DFT results

Task: estimate the DFT (LDA) result for trigonal K3 Na2 Rb1 Sb2 in P3m1.
Answer: hole eff. mass (directional harmonic avg.) 0.664 m_0

Task: estimate the DFT-r2SCAN result for orthorhombic H1 Li1 Te1 in Ama2.
Answer: hole eff. mass (directional harmonic avg.) 0.643 m_0

Task: estimate the DFT-PBEsol result for MnAl2S2Se2 in P1 (remark: doubtful: two programs disagree under PBEsol).
Answer: hole eff. mass (directional harmonic avg.) 1.090 m_0

Task: estimate the optB88-vdW result for monoclinic La1 O6 Sr2 Ta1 in C2/m.
Answer: hole eff. mass (directional harmonic avg.) 3.073 m_0

Q: What does mTASK give for rhombohedral Ca1 O2 Sr1 in R-3m?
A: The hole eff. mass (directional harmonic avg.) is 0.990 m_0.

Task: estimate the DFT-PBEsol result for FrInO2 in I-42d.
Answer: hole eff. mass (directional harmonic avg.) 2.909 m_0, G_VRH 16.80 GPa, Young's modulus (Voigt–Reuss–Hill average) 45.25 GPa, elastic tensor component C11 100.7 GPa and elastic tensor component C12 36.25 GPa

Task: estimate the r2SCAN+D3(BJ)-ATM result for rhombohedral Al1 Ga2 In1 Sb4 in R3m (remark: doubtful: the gap is so narrow that the bands may be inverted).
Answer: hole eff. mass (directional harmonic avg.) 0.070 m_0

Task: estimate the DFT-r2SCAN result for monoclinic S3 Se5 Sn4 in Cm (remark: doubtful).
Answer: hole eff. mass (directional harmonic avg.) 0.654 m_0

Q: What does DFT-r2SCAN give for trigonal Ca2 Sb2 Sr1 in P-3m1?
A: The hole eff. mass (directional harmonic avg.) is 0.499 m_0, the G_VRH is 18.55 GPa, the Young's modulus (Voigt–Reuss–Hill average) is 46.85 GPa, the elastic tensor component C11 is 60.13 GPa and the elastic tensor component C12 is 26.70 GPa.

Q: What does DFT-PBEsol give for HgAlTlSnBr4 in Cm?
A: The hole eff. mass (directional harmonic avg.) is 0.450 m_0.

Q: What does r2SCAN+D3(BJ)-ATM give for monoclinic Ge1 H3 K1 in P2_1/m?
A: The hole eff. mass (directional harmonic avg.) is 1.256 m_0.

Q: What does rSCAN give for tetragonal Ag1 Cu1 Ge1 S4 Zn1 in I-4?
A: The hole eff. mass (directional harmonic avg.) is 0.371 m_0.

Q: What does DFT (LDA) give for trigonal Al6 As2 P3 Sb1 in P3m1?
A: The hole eff. mass (directional harmonic avg.) is 0.278 m_0.

Task: estimate the DFT-r2SCAN result for tetragonal Cs2 F4 Sr1 in I4/mmm (remark: doubtful).
Answer: hole eff. mass (directional harmonic avg.) 4.706 m_0

Task: estimate the r2SCAN+D3(BJ)-ATM result for Al6WO12 in R-3.
Answer: hole eff. mass (directional harmonic avg.) 1.017 m_0

Q: What does DFT (LDA) give for triclinic In1 S5 Sc1 Te1 in P1?
A: The hole eff. mass (directional harmonic avg.) is 1.515 m_0.

Task: estimate the PBEsol+D3 result for tetragonal Cd1 Ge1 Li2 Se4 in I-42m.
Answer: hole eff. mass (directional harmonic avg.) 0.715 m_0

Task: estimate the TASK result for KLi2Bi in R-3m.
Answer: hole eff. mass (directional harmonic avg.) 0.343 m_0

Task: estimate the r2SCAN+rVV10 result for rhombohedral Cd4 Mg1 Te5 in R3m.
Answer: hole eff. mass (directional harmonic avg.) 0.267 m_0

Q: What does DFT-PBEsol give for monoclinic Cd3 Cl3 P1 in Pm?
A: The hole eff. mass (directional harmonic avg.) is 0.334 m_0, the G_VRH is 7.01 GPa, the Young's modulus (Voigt–Reuss–Hill average) is 18.59 GPa, the Poisson's ratio (Hill) is 0.325 and the vL (polycrystal) is 2.691 km s⁻¹.

Q: What does rev-vdW-DF2 give for K3Ag3Sb2 in R-3m (remark: doubtful)?
A: The hole eff. mass (directional harmonic avg.) is 0.584 m_0.

Q: What does DFT (LDA) give for orthorhombic Al1 Ba4 Ga3 O10 in Fmm2 (remark: doubtful)?
A: The hole eff. mass (directional harmonic avg.) is 2.017 m_0.

Q: What does r2SCAN-L give for orthorhombic Br6 Cs1 Pb2 Rb1 in Pmn2_1?
A: The hole eff. mass (directional harmonic avg.) is 1.663 m_0.

Task: estimate the mTASK result for monoclinic O6 Sr3 W1 in C2/m.
Answer: hole eff. mass (directional harmonic avg.) 2.558 m_0

Q: What does DFT-PBEsol give for tetragonal Ag1 Al3 As2 Se2 in P-4m2?
A: The hole eff. mass (directional harmonic avg.) is 0.302 m_0, the G_VRH is 25.74 GPa, the Young's modulus (Voigt–Reuss–Hill average) is 68.40 GPa, the elastic tensor component C11 is 111.9 GPa and the elastic tensor component C12 is 32.63 GPa.

Q: What does DFT-r2SCAN give for monoclinic Hg4 Mg2 Se1 Te5 in Cm?
A: The hole eff. mass (directional harmonic avg.) is 0.108 m_0 and the max. Γ phonon freq. (computed cell) is 257.0 cm-1.

Q: What does DFT-r2SCAN give for monoclinic P3 Sb1 Sn2 Zn2 in C2?
A: The hole eff. mass (directional harmonic avg.) is 0.134 m_0, the max. Γ phonon freq. (computed cell) is 333.7 cm-1 and the formation energy referenced to the I-42d phases of ZnSnP2 and ZnSnSb2 is 33.70 meV/atom.

Task: estimate the DFT-PBEsol result for monoclinic Ga1 O7 Si2 Y1 in C2.
Answer: hole eff. mass (directional harmonic avg.) 1.792 m_0, G_VRH 62.73 GPa, Young's modulus (Voigt–Reuss–Hill average) 165.2 GPa, max. Γ phonon freq. (computed cell) 996.0 cm-1, formation energy referenced to the C2/m phases of Y2Si2O7 and Ga2Si2O7 9.780 meV/atom and Poisson's ratio (Hill) 0.317

Task: estimate the GLLB-SC result for cubic Ba3 Cl3 P1 in Pm-3m.
Answer: hole eff. mass (directional harmonic avg.) 0.462 m_0

Q: What does DFT (LDA) give for trigonal Ag2 K1 Rb1 Se2 in P-3m1 (remark: doubtful: the gap is so narrow that the bands may be inverted)?
A: The hole eff. mass (directional harmonic avg.) is 0.084 m_0.

Task: estimate the MS0 result for tetragonal Ag1 F8 Lu1 Sr2 in I4/mmm (remark: doubtful).
Answer: hole eff. mass (directional harmonic avg.) 8.030 m_0

Q: What does DFT-r2SCAN give for hexagonal As2 In3 P1 in P6_3mc?
A: The hole eff. mass (directional harmonic avg.) is 0.086 m_0.